Calculated properties

Cu2CdGeO4 (P2/m) by HSE06+D3 → heat of formation -1.04 eV per atom
Al₈Si₁₅As₉ (P4̄m2) by r²SCAN → heat of formation -0.28 eV per atom
CaCrP₂O₇ (P1̄) by r2SCAN+U → heat of formation -2.72 eV per atom
KBa₂SrTi₂Ta₂O₁₂ (P4̄m2) by r²SCAN → heat of formation -3.26 eV per atom
NaMgGeTe₃ (P3̄1m) by r²SCAN → heat of formation -0.72 eV per atom
Re₄O (P3̄m1) by r²SCAN → heat of formation -0.50 eV per atom
Li3Sc7Ge4Mo12S42 (P1) by r²SCAN → heat of formation -1.21 eV per atom
RuOsB₂ (P6̄m2) by r²SCAN → heat of formation -0.31 eV per atom
Bi₈Fe₅Cr₃O₂₄ (P1) by r2SCAN+U → heat of formation -1.65 eV per atom
Rb₃Ba₂W₂O₈(AsO₄) (P2₁/m) by r2SCAN0 → heat of formation -2.42 eV per atom
ScZr2TaO8 (P-1) by r²SCAN → heat of formation -3.57 eV per atom
Ir₆Ga₂B (I4/m) by r2SCAN+rVV10 → heat of formation -0.20 eV per atom
V₅S₈ (C2/m) by r²SCAN → heat of formation -1.17 eV per atom
ZnAl (P63/mmc) by r²SCAN → heat of formation 0.03 eV per atom
2H-MoSe₂ by rev-vdW-DF2 → heat of formation -0.67 eV per atom; vs measured: formation enthalpy = -234.4 kJ/mol, or -0.8098 eV/atom (298 K, fluorine combustion calorimetry)
CuScSe₂ (P3m1) by HSE → heat of formation -1.32 eV per atom
ReRuOsB6 (P-3m1) by r²SCAN → heat of formation -0.35 eV per atom
TlScZr₃Ti₄O₁₆ (P1) by r2SCANh → heat of formation -3.32 eV per atom
LaZnSnH (P3m1) by HSE → heat of formation -0.69 eV per atom
Ti₉O₂N₄ (P3̄c1) by r²SCAN → heat of formation -1.85 eV per atom
Pt₂ZnAlGeSi (Pnma) by r²SCAN → heat of formation -0.60 eV per atom
Rb6Ag3O2 (P321) by r2SCAN+rVV10 → heat of formation -0.50 eV per atom
Y3BiN2 (P63/mmc) by r²SCAN → heat of formation -1.50 eV per atom
Sc4Hf2Si6O19N2 (C2/m) by r²SCAN → heat of formation -3.21 eV per atom
DyTaN₂ (P6₃/mmc) by r²SCAN → heat of formation -1.67 eV per atom
Ge₄MoReN₈ (Pmma) by r²SCAN → heat of formation -0.20 eV per atom
chalcopyrite CuGaSe₂ by r²SCAN → heat of formation -0.57 eV per atom; vs measured: formation enthalpy = -316.6 kJ/mol
K₃Se₃Cl (Amm2) by r2SCAN+rVV10 → heat of formation -1.30 eV per atom
Bi₄Ta₁₈O₁₃ (P4/mmm) by r²SCAN → heat of formation -1.53 eV per atom
Nb₂VO₆ (P4₂/mnm) by r²SCAN → heat of formation -2.82 eV per atom
La₃Ge₄Si₂N₁₁ (P4bm) by r²SCAN → heat of formation -0.99 eV per atom
CrVO₂(OH)₂ (P2₁/c) by r2SCAN+rVV10 → heat of formation -2.04 eV per atom